First-principles data

compound; space group; system; functional; remark; result
AlW7; P4/mmm; -; MS-PBEl; -; V/N 15.6 Å³ per atom
LaMn2In2B; P4/mmm; cell parameters taken from LaRu2In2B; LAK; -; "density of electronic states g(E) within roughly 0.2 eV on either side of the Fermi level 0.590 states/eV per atom; spin polarization P close to the Fermi level -5.36 %; highest spin moment of any atom 3.388 μB"
rock-salt YN; Fm-3m; (111)-plane biaxial strain: -1%; revTPSS; -; "elastic strain energy 3.680 meV per atom; average in-plane stress (tensile positive) -3.836 GPa"
CoNiAgAl3; I4/mmm; -; GGA-PBEsol; -; V/N 13.0 Å³ per atom
KIrSe2; P-3m1; -; Hartree-Fock+SOC; -; "VRH shear modulus G 38.94 GPa; Hill-averaged Young's modulus 95.72 GPa; elastic stiffness c11 144.8 GPa; elastic stiffness c12 35.78 GPa; elastic stiffness c13 23.03 GPa"
tetragonal SrCuO2; -; (100)-plane biaxial strain: -3.6%; MACE-MPA-0 (machine-learned potential); -; "elastic strain energy 24.02 meV per atom; average in-plane stress (tensile positive) -8.560 GPa"
ScPtCo2; P4/mmm; spiral order, spins rotating in 90° steps; GGA-PBEsol; -; magnetic moment per atom 0.00 μ_B/atom
AgAu6In2; C2/m; -; r²SCAN; -; V/N 18.3 Å³ per atom
TaRh5; Cmmm; (010)-plane biaxial strain: +1%; PET-OMat-S (machine-learned potential); -; "elastic strain energy 3.179 meV per atom; average in-plane stress (tensile positive) 3.397 GPa"
Ta3NbRu3Co; Amm2; +3% [100]/[001] shear strain; AM05; doubtful: the average over energy may be far from the value at the Fermi level itself, and can even change the other way; density of electronic states g(E) within roughly 0.2 eV on either side of the Fermi level 0.887 states/eV per atom
Pb2GeBeTe4; Cmmm; -; r²SCAN; -; "mass per unit volume 6.751 g cm⁻³; avg. NN distance rNN 2.816 Å; a 9.029 Å; b lattice parameter 12.34 Å; c 4.445 Å; avg. NN distance at the Be site (6 neighbors) 3.028 Å"
V3W3Sb2; R32; -; SevenNet-l3i5 (machine-learned potential); -; formation energy -0.06 eV/atom
Pt5S5O3; Cm; -; GGA-PBEsol; -; formation energy -0.31 eV/atom
Cs3FeSe4; I4/mmm; -; LAK; not the ground state; highest spin moment of any atom 3.278 μB
NbRuCoPt; Pmmm; (001)-plane biaxial strain: +1.5%; r²SCAN; -; V/N 14.2 Å³ per atom
AgCoCu2Al6; P3m1; -; PET-OMat-S (machine-learned potential); -; "VRH shear modulus G 58.07 GPa; Hill-averaged Young's modulus 147.3 GPa; elastic stiffness c11 181.9 GPa; elastic stiffness c12 78.45 GPa; elastic stiffness c13 53.81 GPa; elastic stiffness c33 219.4 GPa"